At the PET-OMAD-S (machine-learned potential) level, Si7C4Ge3 in Cm (-1.5% uniaxial strain along [001]) shows a mean atomic volume of 14 Å^3/atom.